Task: estimate the RPBE//rev-vdW-DF2 result for SiH(CH3)2* dissociation into SiHCH3* and CH3* on Mo(110).
Answer: intrinsic activation energy of the surface step, from the adsorbed reactant 0.57 eV

Task: estimate the rev-vdW-DF2 result for the loss of one H atom from adsorbed C2H4 to the Ru(0001) surface, leaving CH2CH* and H*, at a CH precoverage of 9.8 per nm² (lateral cell area: 1.02 nm²) (remark: this method missed its lab check on clean surfaces' barriers).
Answer: intrinsic activation energy of the surface step, from the adsorbed reactant 0.53 eV, reverse E_a relative to isolated adsorbed products 0.81 eV and change in transition-state energy from the clean surface, with both energies relative to the gas 0.60 eV